Computed values

DFT (PBE) gives the (100) surface of Ga3As2Sb (space group Imm2) (4.1 Å film) a CBM depth below vacuum of 3.5 eV. DFT (PBEsol) predicts that a (100) slab of Si2CGe (space group Pmn2_1, orthorhombic) (10.2-Å-thick slab) has a CBM depth below vacuum of 4.6 eV.